formula; space group; system; theory; remark; result
wurtzite AlN; P6₃mc; V_N–Ge_Al pair, charge -1, spin 1/2, about Cs symmetry, nucleus: Al with 3 N at 1.94 to 1.98 Å, with the most spin; r2SCAN on HSE06 geometries; this charge is never the stable one; "e²qQ/h of ²⁷Al 5.33 MHz; site spin magnetisation (Voronoi-cell integration) 0.201 electrons"
α-Al2O3; R-3c; Os on Al's site, charge +2, spin 3/2, about C3 symmetry, nucleus: Al with 6 O at 1.82 to 2.03 Å, 3.6 Å from the atom with the most spin, mean of 3 alike; HSE; -; "e²qQ/h of ²⁷Al 3.85 MHz; η_EFG 0.07; site spin magnetisation (Voronoi-cell integration) 0.005 electrons; integrated s spin density inside the atomic PAW sphere 0.001 electrons; N_p↑ − N_p↓ in the atom's PAW sphere 0.002 electrons; d-projected spin magnetization within the atom's PAW sphere 0.001 electrons"